Simulation summary

| Compound | Space group | Case | Method | net unpaired spin on all nitrogen atoms combined [electrons] | net unpaired spin on all silicon atoms combined [electrons] |
|---|---|---|---|---|---|
| β-Si3N4 | P63/m | interstitial N, charge 0, spin 1/2, about Cs symmetry | DD-PBE0 on HSE06 geometries | 0.94 | 0.06 |